Computed values

- triclinic In4Sr2O7N (P1, No. 1), large pair separation: rev-vdW-DF2 (remark: doubtful: it includes the strain energy of another functional's geometry) defect pairing energy (negative when pairing is favourable) 0.003 eV
- tetragonal Co4TiMg3 (P4/mmm, No. 123): PBEsol+DMFT maximum long-time d-shell magnetic moment in the paramagnetic phase 0.207 Bohr magnetons, instantaneous d-shell moment (maximum over sites) 1.637 Bohr magnetons, QP mass enhancement 1.492
- triclinic Sn2VMnSe8 (P-1, No. 2): HSE06 (remark: not the ground state; doubtful: it includes the strain energy of another functional's geometry) mixing enthalpy with respect to C2/m MnSnSe4 and C2/m VSnSe4 1.984 meV/atom
- orthorhombic ordered Ge0.9375Si0.0625 (Fmm2, No. 42), gallium substituting for germanium (site 4 of 5), substituted fraction x = 1/30: r²SCAN lattice parameter a 7.994 Å, lattice parameter b 7.981 Å, length of lattice vector c 22.70 Å, ⟨dNN⟩ (dopant site, 4-fold coordination) 2.438 Å, change in average atomic volume 0.004 %
- orthorhombic GaPt2Ti (Pmmn, No. 59), aluminum substituting for gallium, substituted fraction x = 1/8: HSE06 substitutional energy -0.60 eV
- Ni2Sn3, (0001) film, about 11 Å thick, with Au for the outermost Ni: SOGGA vacuum work function 4.26 eV
- AgAl (C2/m), neutral Al-on-Ag antisite (next to 8 Ag and 4 Al), 24-atom cell: PBEsol D(E) averaged from about 0.4 eV below to about 0.4 eV above EF 0.280 states/eV per atom
- Cu6InSn (P-6m2), Zn substituting for Cu (site 2 of 2), 1 in 18: WC D(E) averaged from about 0.4 eV below to about 0.4 eV above EF 0.274 states/eV per atom
- trigonal ordered Ba0.5Sr0.5AgZn (P-3m1, No. 164): r2SCAN+SOC (remark: doubtful: it includes the strain energy of another functional's geometry) enthalpy of formation -0.26 eV/atom
- Nb4AlB (P4/mcc), (101) surface, 3.9 Å film: vdW-DF2 D(E) averaged from about 0.2 eV below to about 0.2 eV above EF 0.844 states/eV per atom
- orthorhombic BaAsF (001) (Cmcm, No. 63), 6.5 Å thick layer: vdW-DF valence band maximum below the vacuum level 2.87 eV
- tetragonal Zn3BeS4 (100) (I-42m, No. 121), 13.1 Å thick layer: HSE06 surface energy per unit area 1.36 J/m2
- tetragonal W3VTa2 (110) (P4/mmm, No. 123), 8.9 Å thick layer: r2SCAN+SOC surface energy per unit area 3.04 J/m2
- monoclinic ZnTi8Sb2 (C2/m, No. 12): PET-MAD-S 1.6 (machine-learned potential) (remark: without LO-TO splitting) top zone-centre optical mode 276 cm^-1
- AuZnGe (F-43m), (110) surface, 10.7 Å film: optB88-vdW vacuum work function 4.61 eV
- YSc3C2S2 (P3m1), neutral C interstitial, 32-atom cell: r²SCAN maximum change in position of a host atom 0.617 Å
- orthorhombic MgSiPAs (I2_12_12_1, No. 24), selenium substituting for arsenic, substituted fraction x = 1/10: HSE06 (remark: doubtful: it includes the strain energy of another functional's geometry) substitutional energy 0.62 eV
- orthorhombic SnZr3N (Cmcm, No. 63), carbon substituting for nitrogen, substituted fraction x = 1/6: r²SCAN lattice parameter a 3.458 Å, lattice parameter b 11.86 Å, length of lattice vector c 9.017 Å, ⟨dNN⟩ (dopant site, 6-fold coordination) 2.307 Å, change in average atomic volume 0.594 %
- orthorhombic ErSCl (Pmmn, No. 59), two-dimensional crystal, 1 ML: rVV10 valence band maximum below the vacuum level 6.79 eV
- tetragonal SnPt6Zr (P4/mmm, No. 123), tungsten substituting for zirconium, substituted fraction x = 1/4: HSE06 D(E) averaged from about 0.4 eV below to about 0.4 eV above EF 0.292 states/eV per atom
- Ba4SiCl4 (C2/m): r²SCAN enthalpy of formation -2.08 eV/atom
- tetragonal Sn12ScLa3 (P4/mmm, No. 123), neutral tin vacancy defect (site 1 of 5), 32-atom supercell, referenced to the pure elements: r²SCAN (remark: doubtful) ΔEf 0.64 eV
- MgZr3C2 (P63/mmc): LDA D(E) averaged from about 0.4 eV below to about 0.4 eV above EF 0.578 states/eV per atom
- hexagonal zirconium(II) oxide: HSEsol D(E) averaged from about 0.4 eV below to about 0.4 eV above EF 0.022 states/eV per atom
- trirutile nickel tantalate, arsenic substituting for nickel, substituted fraction x = 1/4: PBEsol+DMFT maximum long-time d-shell magnetic moment in the paramagnetic phase 1.878 Bohr magnetons, instantaneous d-shell moment (maximum over sites) 1.918 Bohr magnetons
- tetragonal AgTl4RbO2S (P4/mmm, No. 123): MS0 (remark: doubtful: the cell and its end members may not have kept one structure) mixing enthalpy with respect to P4/mmm Rb5AgO2S and P4/mmm Tl5AgO2S -5.152 meV/atom
- trigonal Sc3Sb2S (11-20) (P-3m1, No. 164), 7.8 Å thick layer: PBEsol vacuum work function 4.04 eV
- orthorhombic Ga5N2P2As (100) (Imm2, No. 44), 3.6 Å thick layer: r2SCAN+SOC (remark: doubtful: it includes the strain energy of another functional's geometry) surface energy per unit area 0.64 J/m2
- tetragonal Sn4CdTe5 (100) (I4, No. 79), 9.8 Å thick layer: LDA EA 4.28 eV
- trigonal AgRuF6 (P-31c, No. 163), iridium substituting for ruthenium, substituted fraction x = 1/6: optB88-vdW total spin moment per cell 17 Bohr magnetons, max. atomic spin moment ms 1.909 Bohr magnetons
- orthorhombic Li3K2CsSe3O12 (Imm2, No. 44): SevenNet-0 (machine-learned potential) atomic volume 19.5 Å3/atom
- orthorhombic Sn5Ag3Ba2 (C222, No. 21), yttrium substituting for barium, substituted fraction x = 1/6: MACE-MPA-0 (machine-learned potential) (remark: doubtful) substitutional energy 1.14 eV